Computed values

| compound | case | theory | remark | result |
|---|---|---|---|---|
| amorphous In-Ga-Zn oxide (In:Ga:Zn = 1:3:6) | Zn atom (bonded to 4 O; 3.71 Å from the defect) at an O vacancy holding one H (charge -1; as H on metal; the missing O was bonded to 1 In, 1 Ga and 2 Zn; nearest metals Ga at 1.9 Å, Zn at 2.0 Å, Zn at 2.3 Å, In at 2.9 Å and Zn at 3.5 Å) | LAK on r²SCAN geometries | such values missed their lab check; a learned potential made the glass; it may ionize in a larger cell; metals trap two of the electrons, and in HSE06 such forms are almost never as stable as charge +1 | ⁶⁷Zn NQCC (C_Q) -14.9 MHz |
| InGaZnO4 (amorphous, low density, 5.24 g/cm³) | Zn atom (bonded to 4 O; 3.49 Å from the defect) at interstitial H (charge +1; as a hydroxyl; nearest metals Ga at 2.4 Å, Zn at 2.5 Å, Ga at 2.7 Å, Ga at 3.4 Å and Zn at 3.5 Å) | HSE06 on r²SCAN geometries | such values missed their lab check; a learned potential made the glass | ⁶⁷Zn NQCC (C_Q) -29.2 MHz |
| amorphous indium gallium zinc oxide with an atomic ratio of In:Ga:Zn = 5:1:6 | Zn atom (bonded to 5 O at 1.93 to 2.41 Å), non-defective cell, melt-quench realization 4 | HSE06 on r²SCAN geometries | such values missed their lab check; a learned potential made the glass | ⁶⁷Zn NQCC (C_Q) -19.0 MHz |
| amorphous indium gallium zinc oxide with an atomic ratio of In:Ga:Zn = 3:2:1 | Zn atom (bonded to 4 O; to 5 O without the defect; 3.18 Å from the defect) at an O vacancy holding two H (charge +2; as one H on metal and a hydroxyl; the missing O was bonded to 2 In and 1 Zn; nearest metals In at 1.9 Å, Zn at 2.3 Å, In at 2.6 Å, Ga at 2.9 Å and Ga at 3.3 Å) | r2SCAN | such values missed their lab check; a learned potential made the glass | ⁶⁷Zn NQCC (C_Q) 12.4 MHz; quadrupolar asymmetry parameter ηQ 0.81 |
| amorphous In-Ga-Zn oxide (In:Ga:Zn = 1:1:4) | Zn atom (neighbours O at 1.92, 1.96 and 1.98 Å; H at 1.68 Å; nearest metal Zn at 2.89 Å; 1.68 Å from the defect) at an O vacancy holding one H (charge -1; as H on metal; the missing O was bonded to 1 In and 2 Zn; nearest metals Zn at 1.9 Å, Zn at 1.9 Å, In at 2.5 Å, Zn at 3.0 Å and Ga at 3.1 Å) | r2SCAN | such values missed their lab check; a learned potential made the glass; metals trap two of the electrons, and in HSE06 such forms are almost never as stable as charge +1; includes a lasting rearrangement of the glass | ⁶⁷Zn NQCC (C_Q) 6.7 MHz; quadrupolar asymmetry parameter ηQ 0.12 |
| amorphous indium-zinc oxide (1:2 In:Zn) | Zn atom (bonded to 4 O; 2.49 Å from the defect) at interstitial H (charge -1; as a hydroxyl; nearest metals Zn at 2.5 Å, Zn at 2.5 Å, Zn at 2.7 Å, In at 2.9 Å and Zn at 3.1 Å) | LAK on r²SCAN geometries | such values missed their lab check; a learned potential made the glass; it may ionize in a larger cell; metals trap two of the electrons, and in HSE06 such forms are almost never as stable as charge +1; includes a lasting rearrangement of the glass; the sign means little, as η is near 1 | ⁶⁷Zn NQCC (C_Q) -14.9 MHz |
| amorphous indium gallium zinc oxide with an atomic ratio of In:Ga:Zn = 4:2:3 | Zn atom (bonded to 4 O at 1.97 to 2.07 Å), non-defective cell, melt-quench realization 5 | LAK on r²SCAN geometries | such values missed their lab check; a learned potential made the glass | ⁶⁷Zn NQCC (C_Q) -10.5 MHz |
| amorphous indium gallium zinc oxide with an atomic ratio of In:Ga:Zn = 1:1:2 | Zn atom (bonded to 4 O; 1.97 Å from the defect) at an O vacancy (charge +2; the missing O was bonded to 2 In and 2 Zn; nearest metals Zn at 2.0 Å, In at 2.4 Å, In at 2.4 Å, Zn at 3.0 Å and Ga at 3.4 Å) | HSE06 on r²SCAN geometries | such values missed their lab check; a learned potential made the glass; includes a lasting rearrangement of the glass | ⁶⁷Zn NQCC (C_Q) 17.5 MHz |
| amorphous indium gallium zinc oxide with an atomic ratio of In:Ga:Zn = 2:1:2 | Zn atom (bonded to 5 O at 1.96 to 2.24 Å), non-defective cell, melt-quench realization 2 | r²SCAN with semicore states | such values missed their lab check; a learned potential made the glass | ⁶⁷Zn NQCC (C_Q) -21.7 MHz |
| amorphous indium gallium zinc oxide with an atomic ratio of In:Ga:Zn = 2:1:1 | Zn atom (bonded to 4 O and 1 H; to 5 O without the defect; 1.86 Å from the defect) at an O vacancy holding one H (charge +1; as H on metal; the missing O was bonded to 2 Ga and 1 Zn; nearest metals Ga at 1.8 Å, Zn at 1.9 Å, Ga at 2.6 Å, Ga at 2.7 Å and Ga at 3.7 Å) | HSE06 on r²SCAN geometries | such values missed their lab check; a learned potential made the glass | ⁶⁷Zn NQCC (C_Q) -39.4 MHz |
| amorphous gallium-zinc oxide (1:5 Ga:Zn) | Zn atom (bonded to 4 O; 3.74 Å from the defect) at an O vacancy (charge +2; the missing O was bonded to 4 Zn; nearest metals Zn at 2.4 Å, Zn at 2.5 Å, Zn at 2.5 Å, Zn at 2.7 Å and Zn at 3.6 Å) | r2SCAN | such values missed their lab check; a learned potential made the glass | ⁶⁷Zn NQCC (C_Q) -23.6 MHz; quadrupolar asymmetry parameter ηQ 0.86 |
| amorphous indium-zinc oxide (1:3 In:Zn) | Zn atom (bonded to 4 O at 1.90 to 2.20 Å), non-defective cell, melt-quench realization 1 | LAK on r²SCAN geometries | such values missed their lab check; a learned potential made the glass | ⁶⁷Zn NQCC (C_Q) 25.7 MHz |
| amorphous indium-zinc oxide (1:5 In:Zn) | Zn atom (bonded to 4 O; to 5 O without the defect; 2.05 Å from the defect) at an O vacancy (charge +2; the missing O was bonded to 4 Zn; nearest metals Zn at 2.1 Å, Zn at 2.5 Å, Zn at 2.6 Å, Zn at 2.7 Å and Zn at 3.7 Å) | HSE06 on r²SCAN geometries | such values missed their lab check; a learned potential made the glass; includes a lasting rearrangement of the glass | ⁶⁷Zn NQCC (C_Q) 15.9 MHz |
| amorphous In-Ga-Zn oxide (In:Ga:Zn = 1:2:1) | Zn atom (bonded to 4 O; 3.53 Å from the defect) at an O vacancy (charge 0; the missing O was bonded to 3 Ga; nearest metals Ga at 1.5 Å, Ga at 1.7 Å, Ga at 2.6 Å, Ga at 3.4 Å and Zn at 3.4 Å) | HSE06 on r²SCAN geometries | such values missed their lab check; a learned potential made the glass | ⁶⁷Zn NQCC (C_Q) -22.3 MHz |
| amorphous indium gallium zinc oxide with an atomic ratio of In:Ga:Zn = 1:3:2 | Zn atom (bonded to 4 O; to 5 O without the defect; 2.32 Å from the defect) at an O vacancy holding one H (charge -1; as H on metal; the missing O was bonded to 1 In, 1 Ga and 2 Zn; nearest metals Zn at 1.4 Å, Ga at 1.6 Å, Zn at 2.3 Å, In at 2.4 Å and Ga at 3.4 Å) | HSE06 on r²SCAN geometries | such values missed their lab check; a learned potential made the glass; it may ionize in a larger cell; metals trap two of the electrons, and in HSE06 such forms are almost never as stable as charge +1 | ⁶⁷Zn NQCC (C_Q) 27.8 MHz |
| amorphous gallium-zinc oxide (5:1 Ga:Zn) | Zn atom (bonded to 5 O; 2.43 Å from the defect) at interstitial H (charge +1; as a hydroxyl; nearest metals Ga at 2.4 Å, Zn at 2.4 Å, Ga at 2.6 Å, Ga at 3.1 Å and Ga at 3.2 Å) | HSE06 on r²SCAN geometries | such values missed their lab check; a learned potential made the glass | ⁶⁷Zn NQCC (C_Q) 15.8 MHz |